{"formula": "TiO2", "sg": "Imma", "case": "nitrogen on the oxygen site (site 1 of 2), 2.78% N doping, +3% biaxial strain in the (100) plane", "xc": "LDA", "total spin moment per cell [Bohr magnetons]": 1, "maximum spin magnetic moment on a single atom [Bohr magnetons]": 0.753}
{"formula": "LuThAl6", "sg": "P-6m2", "case": "neutral helium in an interstitial position, cell size N_atoms = 24", "xc": "r²SCAN+SOC", "density of states N(E) averaged over approximately EF ± 0.4 eV [states/eV per atom]": 0.342}
{"formula": "TiIrSi2 (010) surface", "sg": "Pmc21", "case": "slab thickness = 4.7 Å", "xc": "PBE", "nearest-neighbor distance averaged over all atoms [Å]": 2.442, "z_max − z_min of the slab's atomic positions [Å]": 3.910, "minimum interatomic distance [Å]": 2.359}
{"formula": "Fe2PtNi (110) surface", "sg": "Pmmm", "case": "slab thickness = 8.5 Å", "xc": "WC", "E_vac − EF [eV]": 5.0}
{"formula": "SiC (11-20) surface", "sg": "R-3m", "case": "slab thickness = 6.1 Å", "xc": "LDA", "surface formation energy [J/m2]": 2.7, "lab value": "SiC (hexagonal, P63mc): mean surface energy = 3 J/m²"}
{"formula": "AuCuSnBi", "sg": "P3m1", "case": "indium on the tin site, on 1 of 9 sublattice sites", "xc": "PBE+D3", "density of states N(E) averaged over approximately EF ± 0.4 eV [states/eV per atom]": 0.373}
{"formula": "SiGe7", "sg": "P-43m", "xc": "PBE", "mixing energy relative to Si and Ge in the Fd-3m structure [meV per atom]": 11.40}
{"formula": "AlP", "sg": "I-4m2", "case": "biaxially strained by -2% in the (001) plane", "xc": "vdW-DF-C09", "calculated largest energy gap near the Fermi level [eV]": 1.298, "calculated energy gap between occupied and unoccupied states [eV]": 1.298, "lab value": "unstrained AlP (F-43m): band gap = 2.45 eV (300 K)"}
{"formula": "MgTiO3 (001) surface", "sg": "C2/m", "case": "slab thickness = 6.4 Å", "xc": "PBEsol", "ionization energy [eV]": 6.8}
{"formula": "pyrite-type PtSb2", "case": "lead on the antimony site, x_Pb = 6.25%", "xc": "r²SCAN", "lattice parameter a [Å]": 6.518, "mean dopant–neighbour distance over the 4 closest atoms [Å]": 2.795, "relative change in volume per atom [%]": 0.791}
{"formula": "HfW2TiO8", "sg": "Cmmm", "case": "(010) surface, 3.4 Å film", "xc": "PBE", "E_vac − EF [eV]": 4.6}
{"formula": "NiSeS", "sg": "P21/c", "xc": "PBEsol", "lattice parameter a [Å]": 5.736, "b-axis lattice constant [Å]": 5.660, "lattice parameter c [Å]": 5.714, "crystallographic density Dx [g/cc]": 6.077, "nearest-neighbor distance averaged over all atoms [Å]": 2.285, "angle between the a and c axes of the conventional cell [degrees]": 90.34}